According to PET-OMAD-S (machine-learned potential), AlInTe₃ (No. 9) has a mean atomic volume of 33 Å³ per atom.
According to r2SCAN+D4, CaSrSCl₂ (No. 10) has a directional harmonic mean hole mass ⟨1/mh*⟩⁻¹ of 1.181 mₑ and a highest zone-center phonon frequency of the computed cell of 262.4 cm-1.
According to DFT-r2SCAN, a neutral Ge vacancy (site 5 of 9) in SnGe9Si2 (Cm) (36-atom cell, from the pure elements) has a defect formation enthalpy ΔHf of 2.9 eV.
At the TM level, InLa₂CaO (No. 123) shows an electronic density of states near the Fermi level (within about 0.4 eV) of 0.576 states/eV per atom.
According to DFT-r2SCAN, a P_O center (site 1 of 4) in TiZr₂GeO₈ (No. 35) (1 in 16) has a total magnetic moment per cell of 0.999 Bohr magnetons and a maximum local spin moment of 0.400 Bohr magnetons.
At the DFT-HSE06 level, CoSr₃C₃N₃(0001) (No. 176) (5.3 Å film) shows a surface energy per unit area of 0.6 J m⁻².
According to DFT-r2SCAN, Al₃AgTa₂ (No. 194) has a mean atomic volume of 16 Å³ per atom.
At the r2SCAN+D4 level, Zn₂CaNa₂O₄ (No. 12) shows a calculated largest energy gap near the Fermi level of 2.343 eV and a calculated E_LUMO − E_HOMO of 2.343 eV.
According to DFT-r2SCAN, V₂ZnMgO₆ (No. 38) (remark: doubtful) has a conduction-band effective mass of 2.14 mₑ.
At the DFT-HSE06 level, the (100) surface of CaRu2C2 (I4/mmm) (3.8 Å film) (remark: doubtful) shows a WF of 4.2 eV.
According to DFT-r2SCAN, a Zn_Co center (4-fold site) in Co₇Ti₄Ge₆ (No. 229) (1 in 14) has a unit-cell edge length a of 7.617 Å, a mean distance between the dopant and its 4 nearest neighbours of 2.452 Å and a relative change in volume per atom of 1.038 %.
According to DFT-r2SCAN, Ir₃Cr (No. 59) has an electronic density of states near the Fermi level (within about 0.2 eV) of 0.874 states/eV per atom.
At the vdW-DF3-opt1 level, Rh₃MgCa₂(101̄0) (No. 194) (14.2 Å film) shows a WF of 3.2 eV.
According to DFT-r2SCAN, a S_Cl center in YCaO₂Cl (No. 12) (1 in 6) has an energy of substitution of 3.1 eV.
According to HISS, a (100) film of SrMnRhGe2 (about 8 Å thick, with Cu for the outermost Mn) has an electronic density of states near the Fermi level (within about 0.2 eV) of 0.311 states/eV per atom, a near-EF spin polarization of 16.85 % and a maximum local spin moment of 4.056 Bohr magnetons.
At the r2SCAN+SOC level, the (001) surface of BaRh4Sn6 (I-42m) (4.8 Å film) shows an electronic density of states near the Fermi level (within about 0.2 eV) of 0.549 states/eV per atom.